r²SCAN on HSE06 geometries run on silicon (Si), tellurium substitutional (TeSi), charge +1, spin 1/2, about Td symmetry, nucleus: Si with 4 Si at 2.36 Å, 4.49 Å from the atom with the most spin, mean of 6 alike (remark: probably depends on the cell's size; sensitive to the k-mesh; the isotropic part lacks core polarization) finished: ²⁹Si a_iso = -14.0 MHz, b(²⁹Si) (A∥ = a + 2b) = 0.12 MHz